Calculated properties

According to HSE06, LiAgBi2ZrO4Se2 (I-4m2) (remark: doubtful: it includes the strain energy of another functional's geometry) has an energy of mixing from Li2Bi2ZrO4Se2 and Ag2Bi2ZrO4Se2 in the I4/mmm structure of -0.476 meV/atom.